{"compound": "Zn2WO4(SeO3)", "space_group": "P21", "method": "HSE06", "magnetic moment per atom [μ_B/atom]": 0.00}
{"compound": "ScCrAsO6", "space_group": "No. 9", "method": "r²SCAN+U", "magnetic moment per atom [μ_B/atom]": 0.22}
{"compound": "YbAu2", "space_group": "I4/mmm", "method": "r2SCAN", "magnetic moment per atom [μ_B/atom]": 0.00}
{"compound": "Cd3Te2S", "space_group": "P3m1", "method": "HSE06+D3", "magnetic moment per atom [μ_B/atom]": 0.00}
{"compound": "actinium oxide (Ac2O3)", "space_group": "No. 164", "method": "r2SCAN", "magnetic moment per atom [μ_B/atom]": 0.00}
{"compound": "Zr4AlN2", "space_group": "P63/mmc", "method": "r2SCAN", "remark": "the magnetic order is undecided", "magnetic moment per atom [μ_B/atom]": 0.08}
{"compound": "intermetallic Sr2CaPd", "space_group": "No. 62", "method": "r2SCAN", "magnetic moment per atom [μ_B/atom]": 0.00}
{"compound": "Nd4AsTe3", "space_group": "Cmmm", "method": "r²SCAN+rVV10", "remark": "4f moments left out", "magnetic moment per atom [μ_B/atom]": 0.00}
{"compound": "LaSc3Te6", "space_group": "P21/m", "method": "r²SCAN+rVV10", "magnetic moment per atom [μ_B/atom]": 0.00}
{"compound": "CdMn2O4", "space_group": "I41/amd", "method": "r2SCAN", "magnetic moment per atom [μ_B/atom]": 0.00}
{"compound": "intermetallic Ba3Zn4", "space_group": "No. 63", "method": "r2SCAN", "magnetic moment per atom [μ_B/atom]": 0.00}
{"compound": "Cd4Te3S", "space_group": "P-4m2", "method": "r²SCAN+rVV10", "magnetic moment per atom [μ_B/atom]": 0.00}
{"compound": "BaSrY4O8", "space_group": "Pmc21", "method": "r2SCAN", "magnetic moment per atom [μ_B/atom]": 0.00}
{"compound": "Li2BaSnTe4", "space_group": "I-42m", "method": "LDA", "magnetic moment per atom [μ_B/atom]": 0.00}
{"compound": "tin iridium oxide (SnIrO4)", "space_group": "No. 65", "method": "r2SCAN", "magnetic moment per atom [μ_B/atom]": 0.00}
{"compound": "cubic Laves phase GdNi2", "method": "r2SCAN", "magnetic moment per atom [μ_B/atom]": 2.35, "experimental value": "saturation moment per atom 2.37 μB (cubic, low temperature, magnetization)"}
{"compound": "hafnium niobium indium carbide (HfNbInC)", "space_group": "No. 164", "method": "r2SCAN", "magnetic moment per atom [μ_B/atom]": 0.00}
{"compound": "dysprosium indium germanide (Dy2InGe2)", "space_group": "No. 127", "method": "r2SCAN", "remark": "4f moments left out", "magnetic moment per atom [μ_B/atom]": 0.00}
{"compound": "NaTl5Pb5", "space_group": "Cm", "method": "r2SCAN", "magnetic moment per atom [μ_B/atom]": 0.00}
{"compound": "intermetallic Mg3Ir2In2", "space_group": "No. 166", "method": "r2SCAN", "magnetic moment per atom [μ_B/atom]": 0.00}
{"compound": "ZnAlON", "space_group": "No. 156", "method": "r²SCAN+rVV10", "magnetic moment per atom [μ_B/atom]": 0.00}
{"compound": "TiTaN2", "space_group": "R-3m", "method": "r2SCAN", "magnetic moment per atom [μ_B/atom]": 0.00}
{"compound": "lanthanum tin telluride (La4SnTe3)", "space_group": "No. 65", "method": "r2SCAN", "magnetic moment per atom [μ_B/atom]": 0.00}
{"compound": "spinel ZnFe2O4", "method": "r2SCAN", "magnetic moment per atom [μ_B/atom]": 0.00}
{"compound": "iron iridium oxide (FeIrO4)", "space_group": "No. 13", "method": "r2SCAN", "magnetic moment per atom [μ_B/atom]": 0.52}
{"compound": "scandium niobium carbide (ScNbC2)", "space_group": "No. 166", "method": "r2SCAN", "magnetic moment per atom [μ_B/atom]": 0.00}
{"compound": "Mg2InN", "space_group": "Pmmn", "method": "HSE06", "magnetic moment per atom [μ_B/atom]": 0.00}
{"compound": "magnesium gallium telluride (Mg2Ga2Te5)", "space_group": "No. 164", "method": "r²SCANh", "magnetic moment per atom [μ_B/atom]": 0.00}
{"compound": "Sr5Nb4O15", "space_group": "P-3c1", "method": "r²SCAN+rVV10", "magnetic moment per atom [μ_B/atom]": 0.00}
{"compound": "zinc aluminum chromium oxide (Zn2Al3CrO8)", "space_group": "No. 166", "method": "r²SCAN+U", "magnetic moment per atom [μ_B/atom]": 0.00}
{"compound": "cesium lead oxide (Cs2PbO3)", "space_group": "No. 63", "method": "r2SCAN", "magnetic moment per atom [μ_B/atom]": 0.00}
{"compound": "platinum copper germanide (Pt4Cu3Ge)", "space_group": "No. 139", "method": "r2SCAN", "magnetic moment per atom [μ_B/atom]": 0.00}